Calculated properties

r2SCAN predicts that a Zn atom (bonded to 4 O; 3.99 Å from the defect) at an O vacancy (charge +2; the missing O was bonded to 1 Ga and 2 Zn; nearest metals Zn at 2.0 Å, Zn at 2.0 Å, Ga at 2.6 Å, Ga at 2.9 Å and In at 3.7 Å) in amorphous InGaZnO4 (remark: not checked against measurements; a learned potential made the glass; includes a lasting rearrangement of the glass; without the cell's charged background, about 0.2 eV higher per unit of positive charge; with the core hole its sign may differ) has an initial-state ΔBE(Zn 1s) vs. the Zn mean in the defect-free film of -0.47 eV and an initial-state zinc 1s core-electron binding energy minus that of the same atom without the defect of -0.05 eV.